Calculated properties

formula & space group & case & functional & energy relative to the P3 order [meV/atom] \\
\hline
GeSi3O8 & P312 & - & rigid-ion Morse (force field) & -0.890 \\
ZrTiSi₂O₈ & P321 & P321 chemical order, 0% hetero-pairs & MACE-MPA-0 (machine-learned potential) & 2.323 \\